Calculated properties

clean (10-10) surface of ruthenium in comparison with amorphous HfO2 bearing 6.7 OH per square nanometer, initial uptake of tetrakis(dimethylamido)hafnium with no inhibitor, p_precursor = 10 Pa
functional: transition-state theory on r²SCAN+rVV10 (no better than guessing on published processes)
remark: this method missed its lab check on sticking probabilities; first steps on ideal surfaces, not a film's selectivity; one patch of a glass that a learned potential made; this approach missed its lab check on selectivity; uptake on Ru(10-10) may be too high
log10 uptake rate on Ru(10-10) minus log10 uptake rate on HfO2 at 150 °C: 0.0
log10 uptake rate on Ru(10-10) minus log10 uptake rate on HfO2 at 250 °C: 0.0
log10 uptake rate on Ru(10-10) minus log10 uptake rate on HfO2 at 350 °C: 0.0